Calculated properties

Formula  Space group  Method  Remark  Result
rhombohedral YInSe2  R-3m  r²SCAN + SOC  The undoped crystal's own electrons and holes change the coefficient by 10 μV/K or more up to 10¹⁸ per cm³ at 900 K, and the second set's often at heavier doping and lower temperature too. Those values hang on the gap, and on giving electrons and holes the same relaxation time. r2SCAN usually makes a gap too narrow. HSE06 gives these bands a gap of 1.15 eV  undoped conductivity over relaxation time (a, 600 K) 0.0015 ×10¹⁸ per Ω m s; undoped conductivity over relaxation time (a, 900 K) 0.046 ×10¹⁸ per Ω m s; undoped conductivity over relaxation time (c, 600 K) 0.0025 ×10¹⁸ per Ω m s; undoped conductivity over relaxation time (c, 900 K) 0.075 ×10¹⁸ per Ω m s
half-Heusler YAuSn  F-43m  r2SCAN meta-GGA  -  electronic permittivity 19.6; ionic permittivity 0.83; refractive index 4.43; birefringence 0.000; reflectance below the gap 0.399; electronic polarisability 15.4 Å³ per formula unit
monoclinic BaGeV2O8  C2/m  r2SCAN meta-GGA  -  electronic permittivity 3.57; ionic permittivity 6.89; refractive index 1.89; birefringence 0.077; reflectance below the gap 0.095; electronic polarisability 19.4 Å³ per formula unit
Mg4GeSi  P4/mmm  r2SCAN meta-GGA  -  highest polar longitudinal frequency 333 cm-1